Sr4Mg2BiP3 (Cm)
functional: DFT-PBEsol
hole mass (harmonic mean over directions): 0.320 m_e
shear modulus (Hill average): 26.12 GPa
Young's modulus (Hill average): 65.14 GPa
highest zone-centre vibration of the computed cell: 316.1 cm⁻¹
energy of mixing from Sr2MgBi2 and Sr2MgP2 in the Cmc21 structure: 18.73 meV/atom
Poisson's ratio (Hill average): 0.247

ZnSi$_2$O$_5$(001) (Cmcm), film thickness 14.6 Å
functional: DFT-PBEsol
computed band gap: 3.0 eV

Ba$_2$RuO$_2$Se$_2$(010) (C2/m), film thickness 4.0 Å
functional: DFT-PBEsol
ionization energy: 3.3 eV

Sc$_2$BiO (P4/nmm)
functional: mBEEF
density of states within about 0.2 eV of the Fermi level: 0.444 states/eV per atom

HfZn$_8$(110) (I4/mmm), film thickness 11.7 Å
functional: r2SCAN+SOC
density of states within about 0.2 eV of the Fermi level: 0.372 states/eV per atom

GaAlBi2 (R3m), Sb substituting for Bi (next to 3 Al and 1 Ga), 1 in 14
functional: DFT-HSE06
density of states within about 0.4 eV of the Fermi level: 0.049 states/eV per atom

Pd$_7$Cu (Fm$\bar{3}$m), neutral Pd monovacancy (V$_{\mathrm{Pd}}$) (next to 2 Cu and 10 Pd), Pd-rich case, periodic cell with 32 atoms
functional: TM
remark: doubtful: it includes the strain energy of another functional's geometry
defect formation energy: 1.7 eV

Pt$_3$Al$_2$(10$\bar{1}$1) (P6$_3$/mmc), film thickness 8.8 Å
functional: DFT-PBEsol
computed band gap: 0.0 eV

Cu$_2$CdSiS$_4$(100) (I$\bar{4}$2m), film thickness 8.1 Å
functional: DFT (LDA)
surface energy: 1.1 J/m2

In$_3$NP$_2$(110) (Cmc2$_1$), film thickness 7.7 Å
functional: N12
electron affinity: 3.9 eV

CsCrI$_3$ (Pbcn)
functional: DFT-PBEsol
largest spin moment on one atom: 3.726 μB
lab value: CsCrI3 (β, Pbcn): ordered moment = 3.16 μB (for Cr, 1.2 K, neutron diffraction)

Fe$_3$Si(0001) (P6$_3$/mmc), film thickness 4.1 Å
functional: DFT-PBEsol
remark: doubtful
magnetocrystalline anisotropy (positive for an easy axis): 0.184 meV/atom
magnetocrystalline anisotropy per area of the film (positive for an easy axis): 1.131 mJ/m²

In$_2$Ga$_4$Te$_3$S$_3$, Sb substituting for Te (Sb$_{\mathrm{Te}}$) (next to 1 Ga and 2 In) in a sheet, 16.7% Sb doping
functional: DFT-r2SCAN
height between the outermost atoms: 5.605 Å
mean distance from the doped site to its 3 nearest neighbours: 2.799 Å
change in area per atom: -1.433 %

RuNiPt$_4$ (Amm2)
functional: SevenNet-0 (machine-learned potential)
volume: 15 Å³/atom

Sc$_2$AsO (R$\bar{3}$m)
functional: AM05
energy of formation: -2.0 eV/atom

ordered Nb$_3$Te$_{0.5}$S$_{0.5}$ (Pm$\bar{3}$)
functional: PET-OMAD-S (machine-learned potential)
bulk modulus: 167 GPa